Simulation summary

Q: What does DFT (r2SCAN) give for ZnGa2GeAs4 (space group I-4)?
A: The shear elastic modulus is 46 GPa and the Young's modulus of elasticity is 113 GPa.

Task: estimate the DFT (r2SCAN) result for Ba31O30(OH)Br (space group P1).
Answer: shear elastic modulus 30 GPa and Young's modulus of elasticity 79 GPa